Computed values

1. In3GaPSb3 (R3m, no. 160): PET-MAD-S 1.6 (machine-learned potential) (remark: without LO-TO splitting) ω_max(Γ) 303 1/cm
2. Ta5Pt (Cmmm, no. 65): PET-MAD-S 1.6 (machine-learned potential) (remark: without LO-TO splitting) ω_max(Γ) 162 1/cm
3. Al3AsSb2 (P63mc): PBEsol (remark: without LO-TO splitting) ω_max(Γ) 360 1/cm
4. Sr6Bi3IBr2 (C2/m, no. 12): SevenNet-l3i5 (machine-learned potential) (remark: without LO-TO splitting) ω_max(Γ) 122 1/cm
5. Y2Ge (R-3m, no. 166): r2SCAN (remark: without LO-TO splitting) ω_max(Γ) 180 1/cm
6. In3GaSe3S (Cm, no. 8), at 4 GPa: HSE06+D3(BJ) (remark: without LO-TO splitting) ω_max(Γ) 318 1/cm
7. TaNb3C2As2 (P3m1, no. 156), on the lattice of TaNb3C2P2: r2SCAN (remark: without LO-TO splitting) ω_max(Γ) 653 1/cm
8. CaPdAlSi2 (I-4m2, no. 119): HSE06 (remark: without LO-TO splitting) ω_max(Γ) 449 1/cm